Calculated properties

Crystal	Space group	Case	Theory	Remark	Result
InAgTe2	P-421m	-	PBEsol	-	mean density of states in a window of roughly ±0.2 eV centred on EF 0.291 states/eV per atom
AlTaCSi	No. 160	(11-20) surface, 7.6 Å thick	r2SCAN	-	mean density of states in a window of roughly ±0.2 eV centred on EF 0.191 states/eV per atom
L10 PdZn	P4/mmm	(101) surface, 17.7 Å film	PBE	doubtful	mean density of states in a window of roughly ±0.2 eV centred on EF 0.276 states/eV per atom
ScIn3C3	No. 187	(11-20) surface, 3.8 Å thick	PBEsol	-	mean density of states in a window of roughly ±0.2 eV centred on EF 0.491 states/eV per atom
AlCu	R-3m	-	PBEsol	-	mean density of states in a window of roughly ±0.2 eV centred on EF 0.312 states/eV per atom; mean carrier speed at the Fermi energy 9.845 10⁵ m/s
Si3C2Ge	No. 119	(100) surface, 9.8 Å thick	PBEsol	-	mean density of states in a window of roughly ±0.2 eV centred on EF 0.131 states/eV per atom
AgAl	No. 187	(11-20) surface, 10.4 Å thick	LDA (VWN)	doubtful	mean density of states in a window of roughly ±0.2 eV centred on EF 0.295 states/eV per atom
Ag3In	No. 12	(100) surface, 10.1 Å thick	r2SCAN	doubtful	mean density of states in a window of roughly ±0.2 eV centred on EF 0.280 states/eV per atom